Q: What does PBEsol give for a substitutional Ti impurity at the vanadium site (site 3 of 3) in HfV3Al2C2 (space group No. 156) (1 in 12)?
A: The average DOS within approximately ±0.4 eV of the Fermi level is 0.519 states/eV per atom.

Q: What does M06-SX give for a neutral Ga vacancy (site 1 of 2) in BaSrGa2Al2 (space group No. 99) (24-atom cell)?
A: The average DOS within approximately ±0.4 eV of the Fermi level is 0.321 states/eV per atom.